Q: What does DFT (PBEsol) give for Tl2OsBr6 (Fm-3m) (remark: without LO-TO splitting)?
A: The highest Γ-point phonon frequency is 230 1/cm.

Q: What does DFT (PBE) give for Cu2GaAlO4 (P2/m, #10)?
A: The static dielectric constant is 10.1.

Task: estimate the DFT (PBE) result for 4H-SiC (P63mc) (started as P63mc (form 2)).
Answer: formation enthalpy -0.27 eV atom⁻¹
Measurements on it find a formation enthalpy of -66.6 kJ/mol (4H).

Q: What does HSE06@PBE give for Ga3AlAs4 (Pm, #6) (-2% (001) biaxial strain)?
A: The calculated energy band gap is 1.52 eV.
Experiment gives Ga0.75Al0.25As (alloy, F-43m) a band gap of 1.81 eV (film, 300 K, direct, reflectivity).

Task: estimate the r2SCAN meta-GGA result for ScAl3N4 (Cm) (remark: doubtful).
Answer: electron effective mass 0.35 m0

Task: estimate the vdW-DF2 result for Nb2RuPt (P4/mmm, #123).
Answer: calculated energy band gap 0.00 eV

Q: What does DFT (PBEsol) give for rock salt CdSe?
A: The ρ is 7.087 g/cm3, the average nearest-neighbor distance ⟨dNN⟩ is 2.820 Å, the lattice parameter along the a axis is 5.640 Å and the mean Cd-site bond distance (CN = 6) is 2.820 Å.
Measurements on CdSe (P63mc) find a density of 5.66 g/cm³.

Q: What does DFT (PBE) give for Ni4GeSi3 (P21, #4) (-4.5% (001) biaxial strain)?
A: The calculated energy band gap is 0.00 eV.

Task: estimate the DFT-LDA result for Ag.
Answer: mean density of states in a window of roughly ±0.2 eV centred on EF 0.263 states/eV per atom and avg. Fermi velocity vF 14.19 10⁵ m/s

Q: What does RPBE give for half-Heusler ScAuSn (F-43m) (-1.5% uniaxial strain along [001])?
A: The lowest ω_opt(Γ) (< 0 if imaginary) is 141.7 1/cm.

Q: What does DFT (PBEsol) give for InGaNSb (Pmm2)?
A: The volume per atom is 20.8 Å³ per atom.

Task: estimate the DFT (PBE) result for PbSnSTe (Pmmn, #59) (uniaxial strain ∥ [001]: +1.2%).
Answer: distance from sulfur to the furthest atom in its first coordination sphere 3.126 Å and mean transverse strain ε_trans -0.330 %

Q: What does GW (G0W0 from PBE) give for InAlSeTe (P3m1, #156)?
A: The calculated minimum direct band gap is 1.115 eV.

Q: What does DFT (PBE) give for NaLaTi2O6 (P4/mmm, #123)?
A: The lattice parameter along the a axis is 3.890 Å, the c is 7.867 Å, the ρ is 4.934 g/cm3 and the average nearest-neighbor distance ⟨dNN⟩ is 2.096 Å.

Task: estimate the DFT (PBE) result for SnSi9 (I-4m2, #119) (cell parameters taken from GeSi9).
Answer: incompressibility 99 GPa

Task: estimate the DFT (PBEsol) result for AgCu2Sn (P-6m2, #187).
Answer: ρλ perpendicular to the c-axis 8.456 10⁻¹⁶ Ω m² and c-axis resistivity–mean free path product 9.604 10⁻¹⁶ Ω m²

Task: estimate the revPBE+D3(BJ) result for NaInSe2 (R-3m, #166) (uniaxial strain ∥ [1-100]: +1.2%).
Answer: lowest ω_opt(Γ) (< 0 if imaginary) 101.5 1/cm

Q: What does DFT (PBE) give for Ag2Se (I4/mmm, #139) (+0.5% (001) biaxial strain)?
A: The lowest ω_opt(Γ) (< 0 if imaginary) is 30.57 1/cm.

Task: estimate the PBE+D3(BJ) result for TiS2 (P-3m1) (+1.5% uniaxial strain along [11-20]) (remark: doubtful).
Answer: mean density of states in a window of roughly ±0.2 eV centred on EF 0.170 states/eV per atom

Q: What does DFT (PBEsol) give for L10 NiFe (P4/mmm) (remark: without LO-TO splitting)?
A: The highest Γ-point phonon frequency is 300 1/cm.

Q: What does PBE+D3(BJ) give for AlSb (F-43m) (-1.2% biaxial strain in the (111) plane)?
A: The harmonic average of the effective mass of holes over crystal directions is 0.188 m0, the energy difference ΔE with respect to the unstrained lattice is 3.192 meV/atom and the average in-plane normal stress (+ tensile, − compressive) is -1.482 GPa.
As measured, unstrained AlSb (zincblende, F-43m) has a hole mass of 0.4 m_e (300 K).

Task: estimate the PET-MAD-S 1.6 (machine-learned potential) result for InGa3Al2P6 (Cm, #8).
Answer: lowest ω_opt(Γ) (< 0 if imaginary) 61.58 1/cm

Task: estimate the SevenNet-l3i5 (machine-learned potential) result for Na2GaAlO4 (P-3m1, #164) (remark: without LO-TO splitting).
Answer: highest Γ-point phonon frequency 670 1/cm

Q: What does DFT (PBEsol) give for InF3 (Pm-3m) (remark: doubtful)?
A: The harmonic average of the effective mass of holes over crystal directions is 3.066 m0.